Relaxed structures from a DFT study of interstitial Ga near the interface of amorphous Al2O3 on amorphous InGaZn4O7

They can include metastable forms and reference structures, such as a clean host or a free molecule. Learned potentials proposed many of the starting structures, and made any amorphous part.

A periodic cell (Al52Ga12In11O155Zn44, charge +2, net moment 1 μB), relaxed in r2SCAN:
274
Lattice="11 0 0 0 11 0 0 0 25.5228" pbc="T T T"
Zn 3.481 4.414 0.008
Zn 0.517 1.378 0.13
O 5.524 3.956 0.117
Zn 10.345 7.845 0.094
O 8.414 7.584 0.204
Al 10.612 4.585 0.355
Zn 5.045 8.562 0.375
Ga 6.598 0.452 0.46
In 7.244 5.609 0.499
Zn 2.127 7.039 0.529
O 6.948 9.672 0.569
O 3.202 8.89 0.782
Zn 8.511 2.351 1.377
O 2.938 5.559 1.44
O 5.965 7.091 1.459
O 3.836 1.821 1.617
O 10.355 1.675 1.752
O 7.669 4.06 2.035
O 6.76 1.324 2.086
In 7.721 8.374 2.075
In 5.524 3.106 2.22
O 10.754 4.531 2.172
O 1.08 7.592 2.212
Zn 4.404 6.399 2.459
Zn 10.665 10.989 2.597
Zn 1.368 5.671 2.707
Zn 2.615 9.033 2.683
O 9.45 9.536 2.812
O 1.562 10.702 2.992
Ga 3.01 1.002 3.066
Zn 0.299 2.777 3.173
O 8.817 6.895 3.291
O 4.763 4.728 3.367
Zn 10.616 8.005 3.355
Zn 6.024 0.244 3.569
In 9.011 4.721 3.591
O 6.907 9.419 3.649
O 3.746 7.762 3.7
O 4.144 10.661 3.655
O 2.064 2.404 3.834
O 4.945 2.192 4.159
Ga 8.584 10.216 4.473
O 1.85 5.407 4.598
Zn 5.339 8.494 4.553
O 10.179 0.282 4.735
O 10.281 3.363 4.795
In 3.33 3.765 4.824
Zn 5.865 5.3 4.845
O 7.475 4.142 5.01
O 0.719 8.374 4.973
Zn 0.927 10.37 4.957
Ga 8.197 7.241 5.095
Zn 2.454 7.279 5.139
O 7.389 0.529 5.154
O 6.435 7.006 5.297
Zn 4.168 0.083 5.611
In 6.32 2.47 5.71
O 9.338 5.868 5.676
O 8.878 8.831 5.699
Zn 9.687 1.702 5.98
O 2.301 0.084 6.128
In 0.363 4.766 6.063
O 5.3 9.58 6.112
O 4.872 4.236 6.21
Ga 8.383 4.391 6.701
O 2.006 3.538 6.761
O 3.263 7.798 6.827
In 10.589 8.039 6.772
O 5.216 1.196 6.916
Zn 6.694 10.729 6.864
O 8.111 2.444 6.983
Zn 1.725 1.616 7.077
O 0.809 6.364 7.399
Zn 2.488 9.52 7.396
O 10.862 1.493 7.64
O 9.924 4.395 7.747
Zn 5.048 8.596 7.733
Zn 5.109 5.229 7.833
O 0.647 9.39 7.863
O 7.088 4.604 8.099
O 9.074 7.373 8.142
Zn 2.543 6.763 8.271
Zn 4.343 1.032 8.61
Ga 2.342 3.79 8.617
O 5.636 6.967 8.561
O 6.742 9.906 8.609
Zn 7.249 2.657 8.736
O 3.862 10.09 8.717
Zn 7.535 6.329 8.79
Zn 0.221 10.963 8.803
Zn 10.387 2.889 8.887
Zn 10.527 5.93 8.889
O 2.717 2.029 8.998
O 3.517 5.108 9.049
In 8.388 8.929 9.38
O 0.799 4.091 9.607
O 5.896 1.72 9.735
O 9.647 10.459 9.853
O 2.623 7.586 9.99
O 8.823 2.395 10.103
Zn 5.769 10.461 10.341
O 1.354 0.054 10.434
O 10.64 6.992 10.471
Zn 5.574 7.314 10.471
O 7.601 7.332 10.517
In 2.962 9.606 10.604
Ga 8.728 0.681 10.941
Zn 3.57 5.273 11.138
In 2.298 1.774 11.239
Ga 1.271 7.287 11.18
Ga 5.462 2.58 11.292
O 6.656 4.024 11.335
O 4.877 8.912 11.284
O 4.069 0.387 11.371
O 7.325 10.664 11.44
O 3.817 3.358 11.542
Ga 8.416 3.638 11.474
Zn 0.512 4.512 11.512
Zn 10.934 10.118 11.564
O 9.602 4.953 11.78
Zn 9.075 7.031 11.757
O 5.017 6.218 12.021
O 1.341 8.882 12.077
O 0.685 2.745 12.232
O 1.865 5.804 12.169
O 9.895 0.536 12.33
O 9.49 8.745 12.668
Zn 6.494 5.353 12.861
O 8.398 2.539 12.977
Zn 4.811 7.933 13.025
Al 4.266 0.502 13.133
O 5.626 1.741 13.098
Zn 7.874 9.748 13.07
Ga 10.219 2.103 13.29
O 2.92 1.535 13.42
O 8.052 6.316 13.598
Zn 0.08 8.581 13.733
Zn 4.235 3.247 13.837
Zn 9.741 5.439 13.826
O 3.105 7.588 13.936
Al 2.141 6.093 14.084
O 6.439 8.474 14.063
Ga 7.045 2.36 14.221
Zn 1.595 2.664 14.22
O 4.278 10.091 14.222
O 2.686 4.383 14.264
O 0.336 6.675 14.3
O 10.381 3.791 14.424
O 6.207 4.064 14.385
O 0.151 1.381 14.646
O 7.198 10.818 14.596
O 1.247 9.724 14.79
Al 7.624 7.437 14.947
Al 2.887 9.056 14.896
Al 5.808 9.847 15.246
Al 0.337 0.003 15.623
O 7.806 1.931 15.839
O 4.187 2.8 15.819
O 9.105 7.802 15.84
Al 8.125 0.212 16.036
Al 6.087 4.917 15.996
O 9.682 10.403 15.962
Al 10.717 3.731 16.132
Al 3.016 4.21 16.139
O 4.411 5.407 16.079
O 2.003 6.048 16.058
O 6.724 6.537 16.12
Al 0.346 6.699 16.136
O 1.433 3.202 16.282
O 3.256 8.665 16.534
O 5.298 0.134 16.554
O 10.241 5.423 16.665
O 6.494 8.977 16.665
O 7.489 4.268 16.951
Al 9.762 8.945 16.98
Al 4.729 1.725 17.064
O 0.4 8.232 17.055
O 0.856 0.473 17.159
O 9.808 2.881 17.307
Al 3.477 6.265 17.426
Al 1.554 1.957 17.601
Al 7.916 2.592 17.552
Al 8.694 5.388 17.613
Al 6.399 7.484 17.743
O 7.709 0.074 17.769
Al 2.03 8.692 17.781
O 3.228 1.502 17.983
O 3.059 4.551 17.95
Al 6.073 10.259 17.975
O 6.054 2.461 18.075
O 5.02 6.508 18.373
O 7.777 6.612 18.508
O 2.442 7.18 18.56
O 9.457 9.434 18.662
O 2.255 10.006 18.893
O 1.03 2.904 18.986
O 5.89 8.807 19.014
O 8.687 1.941 19.149
Al 10.145 3.062 19.16
O 9.176 4.601 19.161
O 5.107 0.169 19.321
Al 8.913 0.161 19.253
Al 3.333 0.338 19.299
Al 2.459 4.125 19.544
Al 5.688 3.076 19.683
O 6.419 4.67 20.029
O 1.08 5.306 20.03
Al 5.152 5.905 20.026
O 3.902 3.038 20.112
O 0.695 8.399 20.142
Al 9.97 8.513 20.064
Al 8.114 5.637 20.159
O 10.644 0.262 20.255
Al 1.977 6.966 20.284
Al 1.165 10.137 20.412
O 9.262 7.019 20.466
Al 4.981 8.621 20.525
O 3.528 5.542 20.583
O 7.745 10.752 20.566
O 2.416 0.429 20.815
Al 6.105 0.315 20.873
O 10.451 3.035 20.993
O 3.267 8.305 20.953
O 5.907 2.047 21.119
O 5.829 7.139 21.119
Al 0.486 4.403 21.402
O 5.265 9.945 21.635
Al 10.71 1.422 21.68
O 9.526 9.177 21.677
Al 4.255 2.553 21.818
O 2.098 3.779 21.98
O 8.343 5.53 22.016
O 1.776 6.64 22.114
Al 9.004 7.268 22.2
Al 8.362 10.434 22.246
Al 3.228 5.309 22.448
O 0.917 10.069 22.357
Al 2.306 0.303 22.604
O 9.216 1.064 22.55
O 4.641 4.033 22.744
Al 2.929 8.034 22.735
O 3.943 1.103 22.778
O 1.031 1.62 22.942
O 6.796 0.286 22.975
O 10.741 4.836 22.966
Al 5.919 7.196 22.997
O 7.587 7.913 22.975
O 4.17 6.789 23.088
Al 8.926 4.547 23.319
O 10.393 7.481 23.336
Al 10.573 9.322 23.334
O 7.513 3.341 23.351
Al 5.017 10.512 23.365
Al 7.861 1.626 23.529
O 3.221 9.796 23.463
Al 1.61 3.276 23.732
Al 0.829 6.33 23.674
Al 5.972 4.159 23.878
O 8.897 9.878 23.932
O 2.237 5.072 24.044
O 6.458 5.825 24.057
O 5.706 8.806 24.082
O 1.938 7.809 24.262
Al 7.608 8.819 24.545
O 3.014 2.746 24.7
Al 2.082 9.532 24.991
O 5 0.368 25.055
O 0.382 3.21 25.096
O 9.002 4.707 25.111
O 0.249 9.495 25.06
O 7.953 1.461 25.26
O 2.094 0.312 25.371
Al 3.553 1.312 25.478
O 0.297 6.145 25.454

A periodic cell (Al52Ga12In11O155Zn44, charge +3), relaxed in r2SCAN:
274
Lattice="11 0 0 0 11 0 0 0 25.5228" pbc="T T T"
Zn 3.5 4.432 0.007
Zn 10.323 7.854 0.045
Zn 0.522 1.385 0.137
O 5.543 3.986 0.139
O 8.404 7.599 0.169
Al 10.631 4.602 0.387
Zn 5.086 8.593 0.404
Ga 6.621 0.461 0.469
In 7.282 5.635 0.498
Zn 2.145 7.058 0.561
O 6.968 9.681 0.624
O 3.237 8.899 0.804
Zn 8.528 2.38 1.389
O 2.962 5.555 1.465
O 6 7.093 1.486
O 3.847 1.891 1.627
O 10.355 1.67 1.78
O 6.756 1.35 2.103
O 7.674 4.066 2.06
In 7.793 8.322 2.101
In 5.544 3.148 2.226
O 10.78 4.519 2.198
O 1.172 7.613 2.288
Zn 4.431 6.402 2.439
Zn 10.693 10.974 2.587
Zn 1.369 5.673 2.696
Zn 2.655 9.049 2.692
O 9.486 9.532 2.852
O 8.987 6.835 3.034
O 1.594 10.727 3.014
Ga 3.026 1.047 3.053
Zn 0.275 2.796 3.182
O 4.835 4.783 3.435
Zn 10.608 7.923 3.366
Zn 6.072 0.186 3.509
In 8.969 4.847 3.609
O 4.176 10.684 3.606
O 3.814 7.758 3.722
O 6.95 9.375 3.671
O 2.045 2.42 3.859
O 4.866 2.217 4.175
Zn 5.398 8.518 4.502
Ga 8.626 10.172 4.482
O 1.846 5.43 4.607
O 10.209 0.276 4.747
O 10.223 3.404 4.798
In 3.331 3.801 4.805
Zn 5.878 5.404 4.946
Zn 0.976 10.381 4.941
O 7.429 4.165 5.026
O 0.762 8.384 4.98
O 7.39 0.509 5.116
Zn 2.488 7.301 5.116
Zn 4.175 0.166 5.539
In 6.31 2.469 5.653
O 9.274 5.866 5.669
O 6.397 7.077 5.675
O 8.977 8.905 5.815
Zn 9.661 1.688 5.941
In 0.325 4.796 6.027
Ga 8.139 7.304 6.087
O 5.212 9.602 6.072
O 2.341 0.072 6.154
O 4.849 4.241 6.225
O 1.95 3.562 6.729
Ga 8.37 4.315 6.694
O 3.3 7.759 6.838
In 10.749 8.12 6.82
Zn 6.664 10.712 6.811
O 5.248 1.212 6.911
Zn 1.693 1.631 7.001
O 8.084 2.396 6.966
O 0.78 6.354 7.426
Zn 5.24 8.255 7.405
Zn 2.73 9.562 7.473
O 10.844 1.468 7.589
O 9.906 4.36 7.733
Zn 5.056 5.124 7.895
O 8.802 7.33 7.927
O 0.862 9.343 7.951
O 7.071 4.515 8.113
Zn 2.538 6.796 8.302
O 6.723 9.721 8.441
Zn 4.316 1.114 8.571
Ga 2.267 3.815 8.573
O 5.615 6.848 8.616
Zn 7.169 2.57 8.721
Zn 0.216 10.929 8.727
O 2.66 2.049 8.906
Zn 10.323 2.819 8.854
Zn 10.563 5.789 8.92
O 3.905 10.229 8.908
Zn 7.477 6.129 9.004
O 3.443 5.1 9.064
In 8.315 8.86 9.411
O 0.73 4.045 9.602
O 9.602 10.411 9.706
O 5.845 1.628 9.789
O 2.603 7.612 10.011
O 8.755 2.348 10.053
Zn 5.697 10.321 10.114
O 10.55 7.051 10.333
O 1.252 0.054 10.38
Zn 5.439 7.345 10.462
O 7.569 7.262 10.543
In 2.893 9.633 10.713
Ga 8.655 0.601 10.82
In 2.23 1.775 11.061
Ga 1.188 7.281 11.12
Zn 3.518 5.202 11.214
O 7.317 10.438 11.221
O 6.619 3.992 11.299
O 4.843 8.948 11.32
Ga 5.426 2.531 11.353
Ga 8.38 3.597 11.445
O 3.75 3.274 11.478
Zn 0.494 4.44 11.544
Zn 10.844 10.105 11.502
O 3.712 0.398 11.674
O 9.589 4.918 11.69
Zn 9.068 7.012 11.787
O 4.971 6.208 11.998
O 1.245 8.869 12.034
O 1.776 5.795 12.119
O 9.811 0.562 12.213
O 0.766 2.682 12.242
O 9.463 8.769 12.598
Zn 6.469 5.366 12.825
O 8.425 2.592 12.995
Zn 7.782 9.687 13.005
O 5.707 1.641 13.052
Zn 4.77 7.914 13.053
Al 4.222 0.537 13.342
Ga 10.228 2.054 13.256
O 8.06 6.287 13.563
Zn 0.049 8.622 13.708
Zn 9.705 5.35 13.806
O 3.029 7.574 13.89
Zn 4.311 3.309 14.06
Al 2.044 6.098 14.07
O 6.431 8.4 14.066
O 3.247 1.667 14.152
Ga 7.048 2.391 14.207
Zn 1.629 2.661 14.216
O 2.713 4.428 14.247
O 0.222 6.697 14.195
O 6.185 4.091 14.325
O 4.268 10.002 14.294
O 10.462 3.743 14.382
O 0.233 1.269 14.505
O 7.216 10.744 14.573
O 1.256 9.662 14.841
Al 7.608 7.355 14.966
Al 2.88 8.963 14.957
Al 5.823 9.812 15.248
Al 0.359 10.992 15.618
O 7.79 1.916 15.815
O 9.115 7.808 15.814
Al 8.125 0.205 16.009
O 4.316 5.697 15.994
O 1.796 6.036 15.974
Al 0.153 6.751 16.048
O 9.693 10.413 15.954
O 4.577 3.241 16.131
Al 10.735 3.773 16.118
Al 5.884 4.812 16.064
Al 2.946 4.439 16.158
O 6.782 6.416 16.168
O 1.471 3.249 16.257
O 5.329 0.178 16.538
O 10.098 5.422 16.563
O 3.203 8.45 16.596
O 6.451 8.94 16.669
O 7.378 4.192 16.984
Al 9.722 8.968 16.991
O 0.861 0.533 17.131
Al 4.822 1.797 17.117
O 0.338 8.226 17.067
O 9.823 2.882 17.262
Al 3.498 6.501 17.408
Al 1.584 2.005 17.563
Al 7.929 2.563 17.566
Al 8.565 5.368 17.554
O 7.724 0.049 17.747
Al 6.412 7.474 17.768
Al 1.931 8.676 17.837
O 3.261 1.54 17.925
O 3.037 4.737 17.928
Al 6.074 10.266 17.974
O 6.141 2.362 18.212
O 5.029 6.535 18.396
O 7.782 6.622 18.534
O 2.417 7.214 18.626
O 9.448 9.44 18.679
O 1.063 2.961 18.943
O 2.223 10.049 18.856
O 5.915 8.824 19.032
O 8.751 1.926 19.129
Al 10.173 3.084 19.127
O 9.162 4.596 19.106
O 5.076 0.151 19.315
Al 8.922 0.16 19.262
Al 3.314 0.371 19.261
Al 2.479 4.209 19.494
Al 5.716 3.103 19.739
O 3.909 3.1 20.084
O 6.437 4.7 20.062
O 1.095 5.322 20.072
Al 5.163 5.933 20.051
O 0.702 8.428 20.143
Al 9.976 8.523 20.077
Al 8.156 5.639 20.153
O 10.649 0.263 20.268
Al 1.985 6.986 20.333
Al 1.169 10.161 20.416
O 9.291 7.021 20.48
Al 4.986 8.656 20.541
O 3.537 5.583 20.613
O 7.734 10.789 20.575
O 2.424 0.457 20.801
Al 6.081 0.34 20.852
O 10.484 3.04 20.97
O 3.268 8.349 20.984
O 5.824 7.173 21.143
O 5.859 2.056 21.161
Al 0.53 4.379 21.421
Al 10.707 1.433 21.682
O 9.527 9.192 21.687
O 5.271 9.981 21.655
Al 4.179 2.602 21.822
O 2.15 3.761 22.018
O 8.38 5.532 22.029
O 1.79 6.666 22.149
Al 9.011 7.277 22.211
Al 8.352 10.45 22.255
O 0.933 10.079 22.359
Al 3.251 5.338 22.476
Al 2.31 0.321 22.598
O 9.215 1.082 22.555
O 3.921 1.137 22.801
O 4.651 4.061 22.762
Al 2.942 8.066 22.765
O 6.806 0.296 23.029
O 1.022 1.627 22.963
O 10.783 4.811 22.992
Al 5.928 7.222 23.012
O 7.594 7.939 22.976
O 4.18 6.819 23.124
Al 8.956 4.549 23.334
Al 10.582 9.347 23.335
O 7.532 3.355 23.376
O 10.405 7.492 23.353
Al 5.026 10.553 23.381
O 3.226 9.829 23.496
Al 7.873 1.639 23.552
Al 0.85 6.346 23.701
Al 1.607 3.292 23.759
Al 5.989 4.178 23.884
O 8.909 9.898 23.944
O 2.247 5.093 24.07
O 6.474 5.844 24.068
O 5.723 8.837 24.107
O 1.951 7.829 24.297
Al 7.609 8.847 24.551
O 3.013 2.764 24.719
Al 2.098 9.553 25.021
O 5.012 0.395 25.084
O 0.392 3.22 25.134
O 9.025 4.716 25.133
O 0.258 9.517 25.071
O 7.978 1.478 25.288
O 2.108 0.324 25.456
Al 3.562 1.337 25.493
O 0.313 6.167 25.491

A periodic cell (Al52Ga12In11O155Zn44, charge +3), relaxed in r2SCAN:
274
Lattice="11 0 0 0 11 0 0 0 25.5228" pbc="T T T"
Zn 3.482 4.421 0.01
Zn 0.525 1.388 0.122
O 5.529 3.97 0.139
Zn 10.305 7.835 0.059
O 8.388 7.583 0.177
Al 10.624 4.591 0.385
Zn 5.073 8.577 0.408
Ga 6.608 0.44 0.479
In 7.272 5.622 0.508
Zn 2.122 7.058 0.571
O 6.952 9.66 0.623
O 3.223 8.894 0.802
Zn 8.514 2.373 1.378
O 2.946 5.552 1.459
O 5.984 7.079 1.486
O 3.831 1.86 1.622
O 10.349 1.669 1.758
O 6.745 1.329 2.106
O 7.669 4.056 2.058
In 7.764 8.31 2.119
In 5.534 3.124 2.219
O 10.776 4.504 2.198
O 1.168 7.604 2.305
Zn 4.409 6.404 2.446
Zn 10.671 10.953 2.524
Zn 1.362 5.66 2.704
Zn 2.665 9.054 2.704
O 9.467 9.53 2.838
O 8.983 6.828 3.033
O 1.569 10.728 2.978
Ga 3.01 1.042 3.064
Zn 0.26 2.775 3.189
O 4.806 4.759 3.397
Zn 10.596 7.928 3.367
Zn 6.028 0.19 3.534
In 8.977 4.839 3.609
O 4.133 10.674 3.641
O 3.816 7.763 3.729
O 6.922 9.392 3.671
O 2.037 2.418 3.862
O 4.878 2.211 4.162
Ga 8.594 10.196 4.461
O 1.849 5.419 4.614
Zn 5.407 8.465 4.587
O 10.174 0.304 4.727
O 10.238 3.402 4.813
In 3.334 3.788 4.808
Zn 5.904 5.349 4.865
Zn 0.925 10.401 4.892
O 7.453 4.122 5.008
O 0.745 8.402 4.987
O 7.371 0.523 5.134
Zn 2.476 7.3 5.105
O 6.429 7.012 5.537
Zn 4.156 0.091 5.585
In 6.292 2.462 5.675
O 9.276 5.871 5.678
O 8.957 8.919 5.775
Zn 9.661 1.688 5.967
In 0.345 4.778 6.044
Ga 8.115 7.317 6.029
O 2.283 0.073 6.125
O 5.271 9.585 6.122
O 4.863 4.251 6.203
Ga 8.383 4.33 6.678
O 1.975 3.546 6.763
O 3.249 7.793 6.829
In 10.702 8.116 6.807
Zn 6.672 10.75 6.845
O 5.192 1.208 6.91
Zn 1.702 1.624 7.034
O 8.086 2.408 6.979
O 0.766 6.367 7.408
Zn 2.528 9.539 7.388
O 10.851 1.466 7.632
O 9.913 4.36 7.742
Zn 5.047 8.591 7.746
Zn 5.079 5.247 7.808
O 8.763 7.409 7.889
O 0.732 9.343 8.02
O 7.083 4.573 8.084
Zn 2.536 6.765 8.266
Zn 4.32 1.033 8.606
Ga 2.329 3.77 8.615
O 5.614 6.949 8.588
O 6.688 9.907 8.582
Zn 7.216 2.632 8.725
O 3.858 10.089 8.753
Zn 0.228 10.971 8.824
Zn 10.366 2.844 8.884
Zn 10.611 5.775 8.925
Zn 7.488 6.205 8.936
O 2.68 2.008 8.985
O 3.486 5.103 9.029
In 8.307 8.927 9.376
O 0.771 4.094 9.602
O 5.871 1.717 9.745
O 9.614 10.434 9.802
O 2.596 7.544 10.002
O 8.8 2.379 10.095
O 10.548 7.047 10.326
Zn 5.699 10.457 10.341
O 1.324 0.052 10.466
Zn 5.517 7.305 10.482
O 7.594 7.313 10.511
In 2.914 9.577 10.62
Ga 8.69 0.649 10.902
Zn 3.522 5.292 11.138
Ga 1.178 7.271 11.122
In 2.298 1.756 11.251
Ga 5.444 2.612 11.289
O 6.655 4.044 11.312
O 4.837 8.895 11.295
O 4.039 0.361 11.382
O 7.32 10.564 11.366
O 3.785 3.365 11.491
Ga 8.411 3.633 11.472
Zn 0.507 4.46 11.553
Zn 10.886 10.106 11.569
O 9.601 4.961 11.746
Zn 9.061 7.015 11.769
O 4.991 6.203 12.028
O 1.277 8.845 12.045
O 1.795 5.81 12.141
O 0.647 2.691 12.206
O 9.821 0.509 12.319
O 9.473 8.727 12.651
Zn 6.471 5.346 12.874
O 8.382 2.552 12.977
Zn 4.794 7.922 13.045
Al 4.258 0.502 13.141
O 5.62 1.745 13.074
Zn 7.856 9.743 13.065
Ga 10.19 2.069 13.285
O 2.926 1.559 13.421
O 8.041 6.306 13.592
Zn 0.054 8.566 13.74
Zn 4.224 3.246 13.868
Zn 9.719 5.42 13.851
O 3.075 7.585 13.924
Al 2.11 6.093 14.088
O 6.429 8.47 14.06
Ga 7.03 2.356 14.226
Zn 1.574 2.65 14.238
O 2.663 4.383 14.244
O 4.263 10.088 14.227
O 0.308 6.665 14.298
O 10.383 3.77 14.415
O 6.186 4.059 14.388
O 0.145 1.343 14.614
O 7.182 10.822 14.583
O 1.231 9.71 14.777
Al 2.87 9.046 14.902
Al 7.614 7.434 14.952
Al 5.796 9.847 15.253
Al 0.323 10.986 15.622
O 7.796 1.927 15.836
O 4.171 2.806 15.832
O 9.105 7.8 15.827
Al 8.108 0.206 16.038
Al 6.067 4.915 16.01
O 9.665 10.396 15.96
Al 10.7 3.727 16.136
Al 2.991 4.22 16.143
O 4.39 5.413 16.072
O 1.976 6.038 16.051
O 6.71 6.535 16.119
Al 0.321 6.698 16.14
O 1.418 3.193 16.276
O 3.239 8.648 16.537
O 5.292 0.135 16.556
O 10.216 5.417 16.653
O 6.503 8.982 16.665
O 7.474 4.262 16.954
Al 9.745 8.941 16.989
O 0.852 0.471 17.147
Al 4.718 1.727 17.077
O 0.387 8.231 17.058
O 9.793 2.876 17.31
Al 3.471 6.27 17.434
Al 1.544 1.952 17.607
Al 7.904 2.582 17.561
Al 8.679 5.378 17.623
Al 6.394 7.486 17.75
O 7.702 0.086 17.774
Al 2.017 8.691 17.795
O 3.218 1.501 17.991
O 3.042 4.556 17.95
Al 6.069 10.264 17.984
O 6.044 2.461 18.083
O 5.019 6.497 18.373
O 7.775 6.615 18.507
O 2.435 7.18 18.569
O 9.447 9.437 18.67
O 2.248 10.011 18.899
O 1.02 2.908 18.985
O 5.874 8.806 19.012
O 8.68 1.944 19.162
Al 10.138 3.063 19.172
O 9.172 4.603 19.169
O 5.104 0.171 19.329
Al 8.909 0.164 19.267
Al 3.328 0.34 19.311
Al 2.454 4.129 19.551
Al 5.685 3.078 19.696
O 6.42 4.673 20.039
O 1.077 5.307 20.045
Al 5.151 5.907 20.034
O 3.899 3.044 20.121
O 0.69 8.401 20.148
Al 9.964 8.518 20.076
Al 8.113 5.64 20.173
O 10.64 0.263 20.266
Al 1.976 6.969 20.299
Al 1.162 10.138 20.425
O 9.248 7.028 20.477
Al 4.976 8.626 20.535
O 3.525 5.548 20.591
O 7.74 10.75 20.578
O 2.413 0.431 20.827
Al 6.101 0.318 20.885
O 10.452 3.037 21.005
O 3.262 8.311 20.965
O 5.901 2.05 21.131
O 5.827 7.143 21.124
Al 0.487 4.405 21.419
O 5.262 9.949 21.648
Al 10.707 1.423 21.695
O 9.531 9.181 21.694
Al 4.249 2.561 21.833
O 2.102 3.781 21.995
O 8.352 5.532 22.035
O 1.776 6.647 22.131
Al 9.001 7.275 22.214
Al 8.356 10.43 22.262
O 0.919 10.071 22.371
Al 3.232 5.316 22.46
Al 2.306 0.306 22.616
O 9.213 1.063 22.565
O 3.941 1.107 22.796
O 4.644 4.04 22.76
Al 2.929 8.04 22.751
O 6.793 0.287 22.994
O 1.027 1.621 22.964
O 10.75 4.834 22.99
Al 5.921 7.204 23.007
O 7.581 7.935 22.971
O 4.173 6.796 23.099
Al 8.934 4.547 23.338
Al 10.573 9.332 23.349
O 7.518 3.344 23.376
O 10.392 7.484 23.359
Al 5.017 10.518 23.381
Al 7.861 1.627 23.546
O 3.221 9.802 23.482
Al 1.609 3.284 23.743
Al 0.839 6.336 23.698
Al 5.977 4.169 23.893
O 8.896 9.882 23.952
O 2.24 5.079 24.06
O 6.465 5.834 24.072
O 5.709 8.817 24.106
O 1.945 7.81 24.287
Al 7.597 8.826 24.559
O 3.015 2.751 24.706
Al 2.089 9.534 25.012
O 5.006 0.373 25.078
O 0.391 3.22 25.117
O 9.014 4.702 25.137
O 0.25 9.493 25.085
O 7.954 1.459 25.281
O 2.099 0.314 25.405
Al 3.557 1.321 25.485
O 0.305 6.157 25.492
